Simulation summary

| formula | theory | remark | result |
|---|---|---|---|
| YScO3/PbTiO3 on PbTiO3(001) | a dielectric-dependent hybrid + spin-orbit coupling | this method failed a lab check: barrier for electrons | conduction band step from YScO3 to PbTiO3 -3.161 eV |
| ZnSTe (Te fraction 0.625)/CdSSe (Se fraction 0.1875) heterojunction (substrate: InP(001)) | HSE06 + spin-orbit coupling | - | conduction band step from ZnS0.375Te0.625 to CdS0.8125Se0.1875 -0.942 eV; valence band step from CdS0.8125Se0.1875 to ZnS0.375Te0.625 0.996 eV; calculated bandgap of ZnS0.375Te0.625 1.851 eV; calculated bandgap of CdS0.8125Se0.1875 1.905 eV |
| InGaP (In fraction 0.1875)/InAlP (In fraction 0.4375) heterojunction (substrate: GaAs(110)) | HSE06 + spin-orbit coupling | - | conduction band step from In0.1875Ga0.8125P to In0.4375Al0.5625P -0.113 eV; valence band step from In0.4375Al0.5625P to In0.1875Ga0.8125P 0.398 eV; calculated bandgap of In0.1875Ga0.8125P 1.911 eV; calculated bandgap of In0.4375Al0.5625P 2.196 eV |
| In0.25Ga0.75P0.9375Sb0.0625/Ge heterojunction (substrate: GaAs(110)) | HSE06 + spin-orbit coupling | this method failed a lab check: barrier for electrons | conduction band step from In0.25Ga0.75P0.9375Sb0.0625 to Ge -0.249 eV |
| GaSb/CdSe0.9375Te0.0625 on ZnTe(110) | HSE06 + spin-orbit coupling | this method failed a lab check: barrier for electrons | conduction band step from GaSb to CdSe0.9375Te0.0625 -0.677 eV |
| β-Al0.75In0.5Ga0.75O3/β-Al0.5Ga1.5O3 on β-Ga2O3(010) | a dielectric-dependent hybrid + spin-orbit coupling | - | conduction band step from β-Al0.75In0.5Ga0.75O3 to β-Al0.5Ga1.5O3 0.506 eV; calculated bandgap of β-Al0.75In0.5Ga0.75O3 4.960 eV; calculated bandgap of β-Al0.5Ga1.5O3 5.440 eV |
| PbZr0.75Ti0.25O3/KTa0.25Sb0.75O3 heterojunction (substrate: PbZr0.75Ti0.25O3(001)) | a dielectric-dependent hybrid + spin-orbit coupling | this method failed a lab check: barrier for electrons | conduction band step from PbZr0.75Ti0.25O3 to KTa0.25Sb0.75O3 -2.222 eV |
| In0.8125Al0.1875As0.4375P0.5625/InAlP (In fraction 0.8125) heterojunction (substrate: GaAs0.625Sb0.375(001)) | HSE06 + spin-orbit coupling | - | conduction band step from In0.8125Al0.1875As0.4375P0.5625 to In0.8125Al0.1875P 0.208 eV; valence band step from In0.8125Al0.1875P to In0.8125Al0.1875As0.4375P0.5625 0.275 eV; calculated bandgap of In0.8125Al0.1875As0.4375P0.5625 1.314 eV; calculated bandgap of In0.8125Al0.1875P 1.797 eV |
| GaAsP (P fraction 0.125)/InGaP (In fraction 0.75) heterojunction (substrate: GaAs(001)) | HSE06 + spin-orbit coupling | - | conduction band step from GaAs0.875P0.125 to In0.75Ga0.25P -0.120 eV; valence band step from In0.75Ga0.25P to GaAs0.875P0.125 0.334 eV; calculated bandgap of GaAs0.875P0.125 1.401 eV; calculated bandgap of In0.75Ga0.25P 1.615 eV |
| In0.8125Al0.1875As/AlAs0.1875Sb0.8125 on InAs(001) | HSE06 + spin-orbit coupling | - | conduction band step from In0.8125Al0.1875As to AlAs0.1875Sb0.8125 1.056 eV; valence band step from AlAs0.1875Sb0.8125 to In0.8125Al0.1875As -0.173 eV; calculated bandgap of In0.8125Al0.1875As 0.589 eV; calculated bandgap of AlAs0.1875Sb0.8125 1.472 eV |
| AlAsP (P fraction 0.75)/InAlP (In fraction 0.0625) heterojunction (substrate: Al0.625Ga0.375P(001)) | HSE06 + spin-orbit coupling | - | conduction band step from AlAs0.25P0.75 to In0.0625Al0.9375P 0.025 eV; valence band step from In0.0625Al0.9375P to AlAs0.25P0.75 0.145 eV; calculated bandgap of AlAs0.25P0.75 2.009 eV; calculated bandgap of In0.0625Al0.9375P 2.180 eV |
| HgMgSe (Hg fraction 0.6875)/MgSeTe (Te fraction 0.3125) heterojunction (substrate: GaSb(001)) | HSE06 + spin-orbit coupling | - | conduction band step from Hg0.6875Mg0.3125Se to MgSe0.6875Te0.3125 1.815 eV; valence band step from MgSe0.6875Te0.3125 to Hg0.6875Mg0.3125Se 0.326 eV; calculated bandgap of Hg0.6875Mg0.3125Se 0.707 eV; calculated bandgap of MgSe0.6875Te0.3125 2.848 eV |
| In0.1875Al0.8125As0.5625P0.4375/InGaAs (In fraction 0.1875) heterojunction (substrate: In0.1875Ga0.8125As(110)) | HSE06 + spin-orbit coupling | - | conduction band step from In0.1875Al0.8125As0.5625P0.4375 to In0.1875Ga0.8125As -0.404 eV; valence band step from In0.1875Ga0.8125As to In0.1875Al0.8125As0.5625P0.4375 -0.584 eV; calculated bandgap of In0.1875Al0.8125As0.5625P0.4375 1.968 eV; calculated bandgap of In0.1875Ga0.8125As 0.980 eV |
| CdTe/Hg0.625Mg0.375Te on CdTe(001) | HSE06 + spin-orbit coupling | - | conduction band step from CdTe to Hg0.625Mg0.375Te -0.398 eV; valence band step from Hg0.625Mg0.375Te to CdTe -0.101 eV; calculated bandgap of CdTe 1.266 eV; calculated bandgap of Hg0.625Mg0.375Te 0.767 eV |
| LaGaO3/CaHfO3 heterojunction (substrate: CaSnO3(001)) | a dielectric-dependent hybrid + spin-orbit coupling | this method failed a lab check: barrier for electrons | conduction band step from LaGaO3 to CaHfO3 0.775 eV |
| PbTiO3/BaTiO3 heterojunction (substrate: PbTiO3(001)) | a dielectric-dependent hybrid + spin-orbit coupling | this method failed a lab check: barrier for electrons | conduction band step from PbTiO3 to BaTiO3 -0.110 eV |
| CdS/MgS heterojunction (substrate: Zn0.375Cd0.625S(001)) | HSE06 + spin-orbit coupling | - | conduction band step from CdS to MgS 1.480 eV; valence band step from MgS to CdS 0.967 eV; calculated bandgap of CdS 2.054 eV; calculated bandgap of MgS 4.501 eV |
| β-(Al0.375Ga0.625)2O3/β-Ga2O3 heterojunction (substrate: β-Ga2O3(010)) | a dielectric-dependent hybrid + spin-orbit coupling | - | conduction band step from β-(Al0.375Ga0.625)2O3 to β-Ga2O3 -0.748 eV; calculated bandgap of β-(Al0.375Ga0.625)2O3 5.781 eV; calculated bandgap of β-Ga2O3 5.041 eV |
| In0.125Al0.0625Ga0.8125As0.125Sb0.875/In0.375Al0.625As0.1875Sb0.8125 heterojunction (substrate: InP0.8125Sb0.1875(110)) | HSE06 + spin-orbit coupling | - | conduction band step from In0.125Al0.0625Ga0.8125As0.125Sb0.875 to In0.375Al0.625As0.1875Sb0.8125 0.128 eV; valence band step from In0.375Al0.625As0.1875Sb0.8125 to In0.125Al0.0625Ga0.8125As0.125Sb0.875 0.144 eV; calculated bandgap of In0.125Al0.0625Ga0.8125As0.125Sb0.875 0.645 eV; calculated bandgap of In0.375Al0.625As0.1875Sb0.8125 0.917 eV |
| SiGe (Ge fraction 0.1875)/Ge heterojunction (substrate: Ge(001)) | HSE06 + spin-orbit coupling | - | conduction band step from Si0.8125Ge0.1875 to Ge 0.628 eV; valence band step from Ge to Si0.8125Ge0.1875 -0.426 eV; calculated bandgap of Si0.8125Ge0.1875 0.513 eV; calculated bandgap of Ge 0.716 eV |
| InAsP (P fraction 0.9375)/InGaP (In fraction 0.8125) heterojunction (substrate: InP(001)) | HSE06 + spin-orbit coupling | - | conduction band step from InAs0.0625P0.9375 to In0.8125Ga0.1875P 0.083 eV; valence band step from In0.8125Ga0.1875P to InAs0.0625P0.9375 -0.024 eV; calculated bandgap of InAs0.0625P0.9375 1.309 eV; calculated bandgap of In0.8125Ga0.1875P 1.368 eV |
| In0.125Al0.4375Ga0.4375P/GaAsP (P fraction 0.75) heterojunction (substrate: GaP(110)) | HSE06 + spin-orbit coupling | - | conduction band step from In0.125Al0.4375Ga0.4375P to GaAs0.25P0.75 0.325 eV; valence band step from GaAs0.25P0.75 to In0.125Al0.4375Ga0.4375P -0.375 eV; calculated bandgap of In0.125Al0.4375Ga0.4375P 2.004 eV; calculated bandgap of GaAs0.25P0.75 1.953 eV |
| β-AlGaO3/β-Al0.5In0.25Ga1.25O3 on β-Al0.5In0.25Ga1.25O3(010) | a dielectric-dependent hybrid + spin-orbit coupling | - | conduction band step from β-AlGaO3 to β-Al0.5In0.25Ga1.25O3 -0.832 eV; calculated bandgap of β-AlGaO3 6.057 eV; calculated bandgap of β-Al0.5In0.25Ga1.25O3 5.135 eV |
| GaAs/In0.0625Al0.9375P0.5625Sb0.4375 heterojunction (substrate: GaAs(110)) | HSE06 + spin-orbit coupling | - | conduction band step from GaAs to In0.0625Al0.9375P0.5625Sb0.4375 -0.221 eV; valence band step from In0.0625Al0.9375P0.5625Sb0.4375 to GaAs -0.034 eV; calculated bandgap of GaAs 1.304 eV; calculated bandgap of In0.0625Al0.9375P0.5625Sb0.4375 1.050 eV |
| AlSb/In0.75Al0.25Sb on In0.375Ga0.625Sb(001) | HSE06 + spin-orbit coupling | - | conduction band step from AlSb to In0.75Al0.25Sb -0.375 eV; valence band step from In0.75Al0.25Sb to AlSb -0.390 eV; calculated bandgap of AlSb 1.349 eV; calculated bandgap of In0.75Al0.25Sb 0.584 eV |
| AlGaAs (Al fraction 0.6875)/Ge heterojunction (substrate: Ge(110)) | HSE06 + spin-orbit coupling | this method failed a lab check: barrier for electrons | conduction band step from Al0.6875Ga0.3125As to Ge -0.189 eV |
| KTaO3/LaGaO3 heterojunction (substrate: KTaO3(001)) | a dielectric-dependent hybrid + spin-orbit coupling | this method failed a lab check: barrier for electrons | conduction band step from KTaO3 to LaGaO3 1.746 eV |
| PbTiO3/KTa0.75Nb0.25O3 heterojunction (substrate: PbTiO3(001)) | a dielectric-dependent hybrid + spin-orbit coupling | this method failed a lab check: barrier for electrons | conduction band step from PbTiO3 to KTa0.75Nb0.25O3 -0.115 eV |
| CdSe/ZnMgTe (Zn fraction 0.75) heterojunction (substrate: ZnTe(001)) | HSE06 + spin-orbit coupling | - | conduction band step from CdSe to Zn0.75Mg0.25Te 1.409 eV; valence band step from Zn0.75Mg0.25Te to CdSe -0.645 eV; calculated bandgap of CdSe 1.381 eV; calculated bandgap of Zn0.75Mg0.25Te 2.145 eV |
| In0.25Al0.25Ga0.5As/InP on InP(001) | HSE06 + spin-orbit coupling | - | conduction band step from In0.25Al0.25Ga0.5As to InP -0.049 eV; valence band step from InP to In0.25Al0.25Ga0.5As 0.389 eV; calculated bandgap of In0.25Al0.25Ga0.5As 1.044 eV; calculated bandgap of InP 1.384 eV |
| SrZr0.25Ti0.75O3/KNbO3 on PrScO3(001) | a dielectric-dependent hybrid + spin-orbit coupling | this method failed a lab check: barrier for electrons | conduction band step from SrZr0.25Ti0.75O3 to KNbO3 -0.674 eV |
| AlSb/In0.5Ga0.5As0.5Sb0.5 on InAs(001) | HSE06 + spin-orbit coupling | - | conduction band step from AlSb to In0.5Ga0.5As0.5Sb0.5 -0.903 eV; valence band step from In0.5Ga0.5As0.5Sb0.5 to AlSb -0.154 eV; calculated bandgap of AlSb 1.419 eV; calculated bandgap of In0.5Ga0.5As0.5Sb0.5 0.362 eV |